Formula; Symmetry; Case; Method; Remark; Lowest Γ-point phonon frequency excluding acoustic modes (imaginary reported as negative) [cm^-1]
Cu2CaSiS3Se; Cm, monoclinic; -; DFT (PBEsol); -; 49.49
ZrPo; P6_3/mmc, hexagonal; uniaxial strain ∥ [1-100]: +1.5%, transverse dimensions constant; PET-MAD-S 1.6 (machine-learned potential); -; 94.16
W8SiC3; R-3m, rhombohedral; -; SevenNet-l3i5 (machine-learned potential); -; 72.76
USb; P63/mmc; started as wurtzite; DFT (r2SCAN); doubtful; 43.09